Simulation summary

According to optB86b-vdW, Sb replacing S (next to 3 Cd and 1 Hg) in HgCd5S2Se4 in P3, No. 143 (dopant: Sb, 16.7%) (remark: doubtful: the moment doesn't fit the electron count, so bands are partly filled on this k-mesh) has a net spin magnetic moment per cell of 0.501 Bohr magnetons and a largest on-site spin moment of 0.093 Bohr magnetons.
According to TASK, a neutral N-site vacancy (site 1 of 3) in B3N2P in C222, No. 21 (72-atom supercell) has a net spin magnetic moment per cell of 1.001 Bohr magnetons and a largest on-site spin moment of 0.116 Bohr magnetons.
According to rVV10, V substituting for Ti in TiSe2O6 in R3 (1 in 4) has a net spin magnetic moment per cell of 1 Bohr magnetons and a largest on-site spin moment of 0.808 Bohr magnetons.
At the r2SCAN+D3(BJ)-ATM level, Br replacing Se in MoSSe in Pnnm, No. 58 (sublattice concentration 1/8) (remark: doubtful: the cell isn't fully relaxed) shows a net spin magnetic moment per cell of 0.243 Bohr magnetons and a largest on-site spin moment of 0.094 Bohr magnetons.
At the DFT-PBEsol level, Sb replacing Ni (site 2 of 2) in alpha-nickel molybdate (sublattice concentration 1/4) shows a net spin magnetic moment per cell of 5 Bohr magnetons and a largest on-site spin moment of 1.429 Bohr magnetons.
At the DFT-PBEsol level, Te replacing I (4-fold site) in monoclinic europium(II) iodide (sublattice concentration 1/16) shows a net spin magnetic moment per cell of 55 Bohr magnetons and a largest on-site spin moment of 6.868 Bohr magnetons.
According to PBEsol+SOC, P substituting for Ti in ilmenite NiTiO3 in R-3 (1 in 8) (remark: not the ground state) has a net spin magnetic moment per cell of 14.97 Bohr magnetons, a largest on-site spin moment of 1.477 Bohr magnetons and a highest atom-resolved orbital moment mL in absolute value of 0.148 Bohr magnetons.
According to hybrid DFT (HSE06), Re replacing Pb in rock-salt lead telluride in Fm-3m, No. 225 (dopant: Re, 6.25%) has a net spin magnetic moment per cell of 1 Bohr magnetons and a largest on-site spin moment of 0.895 Bohr magnetons.
According to DFT-PBEsol, In substituting for Mg (site 4 of 4) in Mg2SeTe in Cm (1 in 16) (remark: doubtful: it relaxed to a cell whose proportions differ from the given one's by over 8%) has a net spin magnetic moment per cell of 0.889 Bohr magnetons and a largest on-site spin moment of 0.204 Bohr magnetons.
At the r2SCAN+rVV10 level, Cd replacing In in Ga3InPAs3 in R3m, No. 160 (sublattice concentration 1/4) (remark: doubtful: the moment doesn't fit the electron count, so bands are partly filled on this k-mesh) shows a net spin magnetic moment per cell of 0.551 Bohr magnetons and a largest on-site spin moment of 0.085 Bohr magnetons.
According to DFT (r2SCAN), Cu replacing Ca in Ca4Al6O13 (tetracalcium trialuminate) in I-43m, No. 217 (sublattice concentration 1/8) has a net spin magnetic moment per cell of 1 Bohr magnetons and a largest on-site spin moment of 0.694 Bohr magnetons.
At the rSCAN level, Sb replacing vanadium in MnMoWV in F-43m, No. 216 (sublattice concentration 1/8) (remark: doubtful: the moment doesn't fit the electron count, so bands are partly filled on this k-mesh) shows a net spin magnetic moment per cell of 7.111 Bohr magnetons and a largest on-site spin moment of 2.802 Bohr magnetons.
According to DFT (r2SCAN), a neutral Cl self-interstitial in MnLiKCl6 in P312, No. 149 (27-atom supercell) has a net spin magnetic moment per cell of 10 Bohr magnetons and a largest on-site spin moment of 3.407 Bohr magnetons.
According to DFT (LDA), Mn replacing W in 2H-tungsten ditelluride (sublattice concentration 1/8) has a net spin magnetic moment per cell of 1 Bohr magnetons and a largest on-site spin moment of 2.033 Bohr magnetons.
At the SOGGA level, As substituting for Se (site 1 of 3) in Hg2Zn6S5Se3 in R3m (1 in 9) (remark: doubtful) shows a net spin magnetic moment per cell of 0.246 Bohr magnetons and a largest on-site spin moment of 0.046 Bohr magnetons.
At the DFT (r2SCAN) level, Pb replacing Bi in Bi2LaO4I in P4/mmm, No. 123 (sublattice concentration 1/8) shows a net spin magnetic moment per cell of 0.905 Bohr magnetons and a largest on-site spin moment of 0.115 Bohr magnetons.